Simulation summary

polar o-phase of ZrO2 (Pca2₁), (101) thin film, -3% biaxial misfit strain, collective polarization reversal with the roles of the polar and spacer layers interchanged by DFT (LDA) (remark: the same calculation in r2SCAN+rVV10 missed its lab check; real films switch at far lower fields) -> intrinsic coercive field from the path's steepest slope (forward) 10.2 MV/cm, intrinsic coercive field from the path's steepest slope (backward) 8.2 MV/cm
RuTi [Pm-3m], Sn_Ti, chemical-potential range limited by precipitation of the pure elements or by vacancies forming spontaneously, without other compounds as competing phases by optB86b-vdW on r2SCAN geometries (remark: not checked against measurements) -> solution energy (Ru-rich, Sn from bulk Sn) -0.55 eV, solution energy (Ti-rich, Sn from bulk Sn) 0.98 eV
F/a-SiO2 at 4.1 F atoms nm⁻², F atom (bonded to Hf; one of 4 alike) of intact adsorbed HfF4, surface coverage 0.69 nm⁻² by HSE06 ΔSCF on r2SCAN+rVV10 geometries (remark: its lab check passed, but had no case like this; one small patch, and a learned potential made the glass; the surface is metastable, as it has a lower form) -> core-level F 1s binding energy (from the vacuum level of the adsorbate-free surface, calibrated to one measured line) 690.94 eV
amorphous In-Ga-Zn-O (In:Ga:Zn = 4:1:1), O vacancy with one H 2.0 Å away (charge 0; as H on metal; the missing O was bonded to 3 In and 1 Zn; the metals nearest to the vacant site are In at 1.9 Å, Ga at 1.9 Å, In at 2.5 Å, In at 3.0 Å and Zn at 3.0 Å) by DFT-r2SCAN (remark: not checked against measurements; a learned potential made the glass; the structure isn't a minimum in HSE06; it may ionize in a larger cell; this form is never the stable one in HSE06) -> standard deviation of the whole ESR pattern from In, Ga and H hyperfine splittings 134.3 mT, standard deviation of the whole ESR pattern from In, Ga and H hyperfine splittings (without the nucleus that adds most) 46.7 mT, participation ratio of the spin (as a share of a cell of about 170 atoms) 0.053
amorphous Ga-Zn oxide (Ga:Zn = 2:1), O atom (bonded to 2 Ga and 2 Zn; to 1 Ga and 2 Zn without the defect; 3.30 Å from the defect) at an O vacancy (charge 0; the missing O was bonded to 3 Ga; nearest metals Ga at 1.3 Å, Ga at 1.8 Å, Ga at 2.9 Å, Zn at 3.4 Å and Ga at 3.5 Å) by LAK on r2SCAN geometries (remark: such values missed their lab check; a learned potential made the glass; includes a lasting rearrangement of the glass; the sign means little, as η is near 1) -> quadrupole coupling C_Q of ¹⁷O 1.47 MHz
substitutional C on the O site plus added H near the a-SiO2/a-InGaZnO4 heterointerface (interface model 2), distance from interface 2 into the amorphous InGaZnO4: 3.4 Å by DFT-HSE06 (remark: one site in one model; not checked against measurements) -> binding energy (positive if bound) relative to a free H atom (charge -1 before and after) 4.09 eV
clean (0001) surface of β-Si3N4, surface Si atom (bonded to 3 N, and to C of the adsorbate; 0.2 Å below the adsorbate-free surface's top heavy atom; one of 2 alike) beside reacted MgCp2 (split into C5H5Mg (on N and Si) and C5H5 (on Si)), surface coverage 0.67 nm⁻² by PBEsol ΔSCF on r2SCAN+rVV10 geometries (remark: its lab check passed, but had no case like this; the surface is metastable, as it has a lower form; other products may be lower) -> core-level Si 2p3/2 binding energy (from the vacuum level of the adsorbate-free surface, calibrated to one measured line) 106.64 eV, core-level Si 2p3/2 binding-energy shift (relative to the substrate's own line) -0.08 eV
Zn4SeS3 [P-43m], Sb_Zn, ordered phase of the alloy by DFT-HSE06 -> distance from the Sb atom to its nearest neighbour, S (charge 0) 2.58 Å, displacement of the Sb atom from the lattice site (charge 0) 0.67 Å, distance from the Sb atom to its nearest neighbour, S (charge -1) 2.64 Å, displacement of the Sb atom from the lattice site (charge -1) 0.77 Å
bare (110) facet of InP, band of the antisymmetric C-H stretch of CH3 bonded to N (the lower in wavenumber of 2 such; one mode per cell) at the reacting site after the step SiMe3(NMe2) → SiMe3* + NMe2*, 1.5 nm² surface cell by r2SCAN+rVV10 (remark: the product may have lower forms) -> mean length of the stretching bonds 1.104 Å, Cartesian force constant between the bond's two atoms (along the bond) 26.5 eV/Å²
In monomer at an A step (square microfacet) on Rh(111) by transition-state theory on RPBE with PBEsol's prefactor (remark: the same calculation in r2SCAN+rVV10 missed its lab check on barriers; the prefactor is assumed, and may be tenfold off) -> rate per path of descending the step by exchange (25 °C) 0.017 s⁻¹, rate per path of descending the step by exchange (100 °C) 11 s⁻¹, rate per path of descending the step by exchange (250 °C) 16000 s⁻¹, rate per path of descending the step by exchange (400 °C) 910000 s⁻¹
intermediate of the gas-phase reaction Si(OCH3)3(CH2CH2CH3) + cyclo[NHSiH2NHSiH2] → Si(OCH3)2(CH2CH2CH3)(NHSiH2NHSiH2OCH3), singlet, with both the old and the new bonds; second reactant: a molecular model of a silazane ring of two Si; surface modeled: silicon nitride by ωB97M-V//ωB97X-D3(BJ) (remark: not checked against measurements; a structure keeps a stray imaginary mode) -> enthalpy at 298 K relative to the separated reactants 10.2 kJ/mol
bare Mo(110) surface, band of the bend of CH bonded to two C and two Mo (mixed with the C-C stretch of CH bonded to two C and two Mo; C-C stretch of CH bonded to two C and Mo; the 2nd highest in wavenumber of 7 such; one mode per cell) at the reacting site before the step C5H5* + H* → CpH (earlier: CpH dissociates at a bond to H), 1.1 nm² surface cell by r2SCAN+rVV10 (remark: not checked against measurements) -> infrared intensity (per cell, field normal to the surface) 0.0 km/mol